Q: What does r²SCAN give for monoclinic MnSc2Se2S2 in Cm, No. 8 (at 300 kelvin)?
A: The frequency below which phonons contribute 50% of κ_L in 100 nm grains is 65 cm-1 and the frequency below which phonons contribute 90% of κ_L in 100 nm grains is 204 cm-1.

Task: estimate the r²SCAN result for monoclinic Rh-Al compound Rh2Al9 in P21/c, No. 14 (at 600 kelvin).
Answer: frequency below which phonons contribute 50% of κ_L in 100 nm grains 66 cm-1 and frequency below which phonons contribute 90% of κ_L in 100 nm grains 166 cm-1

Q: What does r2SCAN+rVV10 give for hexagonal CaAgSb (calcium silver antimonide) in P63mc, No. 186 (at 300 kelvin)?
A: The frequency below which phonons contribute 50% of κ_L in 100 nm grains is 51 cm-1 and the frequency below which phonons contribute 90% of κ_L in 100 nm grains is 175 cm-1.

Task: estimate the r²SCAN result for hexagonal Sr3(BO3)P in P63/mmc, No. 194 (at 300 kelvin).
Answer: frequency below which phonons contribute 50% of κ_L in 100 nm grains 64 cm-1 and frequency below which phonons contribute 90% of κ_L in 100 nm grains 195 cm-1

Q: What does r²SCAN give for monoclinic MnAl2Se2S2 in C2, No. 5 (at 300 kelvin)?
A: The frequency below which phonons contribute 50% of κ_L in 100 nm grains is 56 cm-1 and the frequency below which phonons contribute 90% of κ_L in 100 nm grains is 135 cm-1.

Task: estimate the r²SCAN result for α-ruthenium tetraphosphide (at 300 kelvin).
Answer: frequency below which phonons contribute 50% of κ_L in 100 nm grains 129 cm-1 and frequency below which phonons contribute 90% of κ_L in 100 nm grains 252 cm-1

Task: estimate the r²SCAN result for trigonal PdGeF6 in P-31c, No. 163 (at 300 kelvin).
Answer: frequency below which phonons contribute 50% of κ_L in 100 nm grains 58 cm-1 and frequency below which phonons contribute 90% of κ_L in 100 nm grains 148 cm-1

Task: estimate the r²SCAN result for orthorhombic GdLu7O12 (gadolinium lutetium oxide) in I212121, No. 24 (at 300 kelvin).
Answer: frequency below which phonons contribute 50% of κ_L in 100 nm grains 72 cm-1 and frequency below which phonons contribute 90% of κ_L in 100 nm grains 146 cm-1

Q: What does r²SCAN give for Cu2CdGeSe2S2 in Fmm2 (at 300 K)?
A: The frequency below which phonons contribute 50% of κ_L in 100 nm grains is 40 cm-1 and the frequency below which phonons contribute 90% of κ_L in 100 nm grains is 88 cm-1.

Q: What does r²SCAN give for CaZr(AsO4)2 in I-4m2 (at 600 K)?
A: The frequency below which phonons contribute 50% of κ_L in 100 nm grains is 94 cm-1 and the frequency below which phonons contribute 90% of κ_L in 100 nm grains is 240 cm-1.

Q: What does r2SCAN+rVV10 give for hexagonal ordered MoSe0.5S1.5 in P-6m2, No. 187 (at 600 kelvin)?
A: The frequency below which phonons contribute 50% of κ_L in 100 nm grains is 114 cm-1 and the frequency below which phonons contribute 90% of κ_L in 100 nm grains is 174 cm-1.

Q: What does r2SCAN+rVV10 give for hexagonal ordered Ba0.5Sr0.5As in P-62m, No. 189 (at 300 kelvin)?
A: The frequency below which phonons contribute 50% of κ_L in 100 nm grains is 52 cm-1 and the frequency below which phonons contribute 90% of κ_L in 100 nm grains is 115 cm-1.